Computed values

h-BN, H–H complex (H_i–H_i), at the measured lattice, charge -1, spin 1/2, about C2h symmetry, nucleus: B with 1 H at 1.41 Å and 3 N at 1.49 to 1.50 Å, 1.41 Å from the atom with the most spin, mean of 2 alike | r2SCAN on HSE06 geometries (remark: this charge is never the stable one; in a test radical the isotropic part was over 25% off the all-electron value) | ¹¹B Fermi contact term A_iso: 65.3 MHz | b(¹¹B) (A∥ = a + 2b): 17.3 MHz